## Sc3CoIn2 (#123), neutral cobalt monovacancy (V_Co), 24-atom supercell
HISS results
electronic density of states near the Fermi level (within about 0.4 eV): 0.306 states/eV per atom
spin polarization near E_F: 3.06 %
maximum spin magnetic moment on a single atom: 1.808 Bohr magnetons

## La2PtPdP2 (#187), neutral phosphorus monovacancy (V_P) (next to 3 Pt), 24-atom supercell
hybrid DFT (HSE06) results
electronic density of states near the Fermi level (within about 0.4 eV): 0.299 states/eV per atom

## Au3Ag (#65), copper on the silver site (Cu_Ag), 1 out of 8
r²SCAN+SOC results
electronic density of states near the Fermi level (within about 0.4 eV): 0.270 states/eV per atom

## YPdAs (#129), phosphorus on the arsenic site (P_As), 1 out of 8
DFT (LDA) results
electronic density of states near the Fermi level (within about 0.4 eV): 0.161 states/eV per atom

## Nb2Mo16C9 (#12), near pair
hybrid DFT (HSE06) results
electronic density of states near the Fermi level (within about 0.4 eV): 0.465 states/eV per atom

## L12 Pt3In (Pm-3m), Y substituting for In, 25% Y
DFT (PBEsol) results
electronic density of states near the Fermi level (within about 0.4 eV): 0.648 states/eV per atom

## Cu2GeTe3 (#9)
DFT (r2SCAN) results
electronic density of states near the Fermi level (within about 0.4 eV): 0.196 states/eV per atom

## Cu (#12), substitutional palladium (Pd_Cu) (site 1 of 2), 1 out of 27
hybrid DFT (HSE06) results
electronic density of states near the Fermi level (within about 0.4 eV): 0.202 states/eV per atom

## PdAgS4 (#13), neutral sulfur on the palladium site (S_Pd), 24-atom supercell
hybrid DFT (HSE06) results
remark: doubtful: the cell's symmetry or starting geometry may have kept it from a lower structure
electronic density of states near the Fermi level (within about 0.4 eV): 0.402 states/eV per atom

## RuI3 (#162), cobalt on the ruthenium site (Co_Ru), 1 out of 6
r²SCAN+rVV10 results
electronic density of states near the Fermi level (within about 0.4 eV): 0.682 states/eV per atom
spin polarization near E_F: -56.81 %
net μ_spin per cell: 4.986 Bohr magnetons
maximum spin magnetic moment on a single atom: 0.656 Bohr magnetons

## Mo2VReS8 (#8)
HSE06+D3(BJ) results
electronic density of states near the Fermi level (within about 0.4 eV): 0.252 states/eV per atom

## Hf7TiC6N2 (#8), neutral nitrogen monovacancy (V_N) (site 1 of 2), 32-atom supercell
hybrid DFT (HSE06) results
electronic density of states near the Fermi level (within about 0.4 eV): 0.146 states/eV per atom

## SrNbO3 (#140)
hybrid DFT (HSE06) results
electronic density of states near the Fermi level (within about 0.4 eV): 0.216 states/eV per atom

## CrNiGe (#63), neutral germanium on the chromium site (Ge_Cr), 24-atom supercell
hybrid DFT (HSE06) results
electronic density of states near the Fermi level (within about 0.4 eV): 0.288 states/eV per atom
spin polarization near E_F: 4.43 %
net μ_spin per cell: 2.688 Bohr magnetons
maximum spin magnetic moment on a single atom: 3.373 Bohr magnetons

## WFe2Al (P4/mmm), Sn substituting for Al, 1 in 8
DFT (PBEsol) results
electronic density of states near the Fermi level (within about 0.4 eV): 0.878 states/eV per atom
spin polarization near E_F: 42.20 %
net μ_spin per cell: 8.439 Bohr magnetons
maximum spin magnetic moment on a single atom: 0.706 Bohr magnetons

## NbV2Ir5 (Amm2)
hybrid DFT (HSE06) results
electronic density of states near the Fermi level (within about 0.4 eV): 0.511 states/eV per atom
energy of mixing ΔE_mix (reference states: V3Ir5 and Nb3Ir5, both in space group Amm2): 3.033 meV atom⁻¹

## Zr5Ti3N8 (#10)
MGGAC results
electronic density of states near the Fermi level (within about 0.4 eV): 0.369 states/eV per atom

## Cu2HgGeSe2Te2 (#5)
r²SCAN+SOC results
remark: doubtful: the average over energy may be far from the value at the Fermi level itself, and can even change the other way
electronic density of states near the Fermi level (within about 0.4 eV): 0.096 states/eV per atom

## SnGe11 (R3), neutral Ge vacancy (site 4 of 7), 48-atom cell
DFT (PBEsol) results
electronic density of states near the Fermi level (within about 0.4 eV): 0.177 states/eV per atom

## Pd2NiZn (#225), neutral nickel on the palladium site (Ni_Pd), 32-atom supercell
DFT (LDA) results
electronic density of states near the Fermi level (within about 0.4 eV): 1.481 states/eV per atom
spin polarization near E_F: -26.50 %
net μ_spin per cell: 3.117 Bohr magnetons
maximum spin magnetic moment on a single atom: 0.312 Bohr magnetons

## L12 Au3Cu, gallium on the copper site (Ga_Cu), 12.5% Ga doping
DFT (r2SCAN) results
electronic density of states near the Fermi level (within about 0.4 eV): 0.294 states/eV per atom

## Ni6AgIn4Bi (#44)
vdW-DF3-opt1 results
electronic density of states near the Fermi level (within about 0.4 eV): 0.555 states/eV per atom

## Mn11Si5 (Pm-3m), As substituting for Si (site 1 of 3), 1 in 10
MS-B86bl results
electronic density of states near the Fermi level (within about 0.4 eV): 0.576 states/eV per atom
spin polarization near E_F: -50.87 %
net μ_spin per cell: 20.98 Bohr magnetons
maximum spin magnetic moment on a single atom: 1.669 Bohr magnetons

## RhPt3Sb8 (R-3)
DFT (r2SCAN) results
electronic density of states near the Fermi level (within about 0.4 eV): 0.361 states/eV per atom